Hf3MoN2 (Amm2), +2.4% uniaxial strain along [001] by DFT (PBE) => theoretical energy band gap 0.00 eV
In6Ga2Se5S3 (P3m1, trigonal) by HSE06@PBE => theoretical energy band gap 1.10 eV
A-type Y2O3 (P-3m1), +2% biaxial strain in the (11-20) plane by DFT (PBEsol) => theoretical energy band gap 4.09 eV; vs experiment: unstrained Y2O3 (Ia-3): band gap = 5.5 eV
In2GeSiO7 (Cm, monoclinic), uniaxial strain ∥ [010]: +1% by HSE06@PBE => theoretical energy band gap 4.23 eV